Computed values

a-InGaZnO4 (cooling rate 3 K/ps), O atom (bonded to 1 In, 1 Ga and 2 Zn at 1.88 to 2.57 Å), defect-free, quenched sample 8
functional: r²SCAN with semicore states
remark: such values missed their lab check; a learned potential made the glass
quadrupole coupling C_Q of ¹⁷O: 3.89 MHz

SiOCH, modeled as methylated amorphous SiO2 with 2.8 Si-CH3 and 1.4 OH per nm², reaction O-[C4H12NSi]* + Ta(NMe2)5 → O-Ta(NMe2)4* + [C4H12NSi]NMe2 (Ta(NMe2)5 = pentakis(dimethylamido)tantalum) at a full inhibitor layer of bis(dimethylamino)dimethylsilane (bound by SiMe2(NMe2)2 + H* → SiC4H12N* + C2H7N; 0.7 per nm²), 1.45 nm² cell, gas at 10 Pa
functional: transition-state theory on rev-vdW-DF2//r²SCAN+rVV10
remark: not checked against measurements; a higher saddle may lie on the way; from a constrained structure, not a true saddle; one patch of a glass that a learned potential made; the slab may have a lower form; with estimated vibrations
log10 of the net rate per site in s⁻¹, ignoring competing reactions (150 °C): -31.1
log10 of the net rate per site in s⁻¹, ignoring competing reactions (250 °C): -25.6
log10 of the net rate per site in s⁻¹, ignoring competing reactions (350 °C): -21.8